LiNbO3-type ZnGeO<sub>3</sub> (R3c) / r2SCAN meta-GGA / volume: 9.5 Å³ per atom
CoPtAl<sub>2</sub> (P4/mmm) / PET-OMat-S (machine-learned potential) / lowest optical phonon at the zone centre (negative if imaginary): 120.8 cm⁻¹